Calculated properties

CdI2, sheet by PBE+D2 (remark: doubtful: it includes the strain energy of another functional's geometry) => E_f -0.74 eV atom⁻¹
TaNb [Pm-3m] by r²SCAN => E_f 0.01 eV atom⁻¹
LaScO3 [P3m1] by revPBE => E_f -3.15 eV atom⁻¹
MnFePtNi5 [Immm] by PET-OMat-S (machine-learned potential) => E_f -0.16 eV atom⁻¹
HgSrN [P4_2/mmc] by GGA-PBE => E_f -0.06 eV atom⁻¹
CsYSn2O6 [I-42m] by DFT-LDA (remark: doubtful: it includes the strain energy of another functional's geometry) => E_f -2.15 eV atom⁻¹
PbZnSSe [R3m] by SevenNet-l3i5 (machine-learned potential) (remark: doubtful: it relaxed to a cell whose proportions differ from the given one's by over 8%) => E_f -0.50 eV atom⁻¹
RuCoNi2Si8 [P2/m] by GGA-PBEsol (remark: doubtful: it includes the strain energy of another functional's geometry) => E_f -0.46 eV atom⁻¹
W2CSi [R-3m] by PET-OMAD-S (machine-learned potential) => E_f 0.01 eV atom⁻¹
LiNbSe3 [C2/c] by MS2 (remark: doubtful: it includes the strain energy of another functional's geometry) => E_f -0.78 eV atom⁻¹
PtCo3GeSi3 [R3] by r²SCAN (remark: doubtful: it includes the strain energy of another functional's geometry) => E_f -0.29 eV atom⁻¹
SmCa [P4/mmm] by GGA-PBEsol => E_f 0.08 eV atom⁻¹
SnGeHfSiO8 [Imm2] by GGA-PBEsol => E_f -2.33 eV atom⁻¹
Ba2TiPbO6 [Fm-3m] by DFT-LDA => E_f -2.88 eV atom⁻¹
Hf5C2N3 [C2/m] by MACE-MPA-0 (machine-learned potential) => E_f -1.57 eV atom⁻¹
Sc2CoIrO6 [C2/m] by optB88-vdW (remark: doubtful: it includes the strain energy of another functional's geometry) => E_f -2.35 eV atom⁻¹